| Compound | Space group | System | Method | Remark | Result | expt. |
|---|---|---|---|---|---|---|
| Hf2TiO | Cc | on the lattice of Hf2ZrO | r2SCAN | - | D(E) averaged from about 0.2 eV below to about 0.2 eV above EF 0.399 states/eV per atom; GH 58.41 GPa; isotropic Young's modulus in the Voigt–Reuss–Hill (VRH) scheme 148.8 GPa; Poisson's ratio from the Hill-averaged bulk and shear moduli 0.274; longitudinal acoustic velocity (polycrystalline average) 4.325 km/s; isotropic aggregate VS 2.414 km/s | - |
| In2GaSb3 | C2/m | ordered Immm structure | HSE12s | - | D(E) averaged from about 0.4 eV below to about 0.4 eV above EF 0.514 states/eV per atom | - |
| Sr3Mg2Cu2As4 | P-3m1 | - | PET-OMat-S+D3(BJ) (machine-learned potential) | - | volume 22.8 A^3/atom | - |
| Ni5Al7 | Amm2 | - | EAM (force field) | doubtful: it relaxed to a cell whose proportions differ from the given one's by over 8% | GH 29.71 GPa; isotropic Young's modulus in the Voigt–Reuss–Hill (VRH) scheme 79.09 GPa; Poisson's ratio from the Hill-averaged bulk and shear moduli 0.331; longitudinal acoustic velocity (polycrystalline average) 5.046 km/s; isotropic aggregate VS 2.536 km/s; Debye temperature ΘD from the average sound velocity 347.6 K | - |
| Fe4PtMn3 | C2/m | - | PBEsol | doubtful | crystal density 10.83 g/cm3; average nearest-neighbor distance ⟨dNN⟩ 2.427 angstrom; lattice parameter a 8.011 angstrom; lattice constant b 3.515 angstrom; unit-cell parameter c 7.066 angstrom; conventional-cell β 116.0 deg | - |
| In3Te2 | R-3m | - | WC | - | D(E) averaged from about 0.2 eV below to about 0.2 eV above EF 0.356 states/eV per atom | - |
| Ba2GdNbO6 | Fm-3m | - | HSE06 | - | computed E_gap 4.49 eV | - |
| monoclinic Ag2CO3 | - | - | LDA | doubtful: it includes the strain energy of another functional's geometry | formation energy from the elements -0.92 eV/atom | formation enthalpy = -505.8 kJ/mol (298 K) |
| Pt4Co4Ga | I4/mmm | - | LDA | - | formation energy from the elements -0.16 eV/atom | - |
| Ge2SnSeTe2 | Immm | - | PET-OMat-S (machine-learned potential) | - | formation energy from the elements -0.18 eV/atom | - |
| ZrPtNi3Pd | Cc | - | PET-OMat-S (machine-learned potential) | - | volume 13.9 A^3/atom | - |
| V3Mo2Cr4 | P-3m1 | - | r2SCAN+rVV10 | doubtful: it includes the strain energy of another functional's geometry | formation energy from the elements 0.05 eV/atom | - |